{"compound": "TlInCl6", "space_group": "C2", "method": "r2SCAN meta-GGA", "remark": "doubtful: it includes the strain energy of another functional's geometry", "enthalpy of mixing ΔH_mix from the C2/m end members InCl3 and TlCl3 [meV per atom]": 0.688}